When an interstitial Mo atom (Mo_i) in zinc-blende GaP (most stable configuration on the diffusion path) is calculated with HSE (remark: not checked against measurements), the isotropic principal value of the elastic dipole (positive if it expands the crystal) (charge 0) is 3.3 eV.
When a C atom (bonded to 3 Si at 1.79 to 1.80 Å; 2.1 Å from the defect's centre; 3.6 Å into the 4H-SiC from the interface) at a Si vacancy (charge -2; spin moment 2 μB; 5.3 Å into the 4H-SiC from the interface) in a stack of SiO2/4H-SiC(11-20) stack is calculated with PBEsol ΔSCF on HSE06 geometries (remark: atoms' shifts narrowly missed their lab check; one small model of the interface), the initial-state part of the C 1s shift (relative to the same atom without the defect) is -2.05 eV and the final-state (screening) part of the C 1s shift (relative to the same atom without the defect) is -0.43 eV.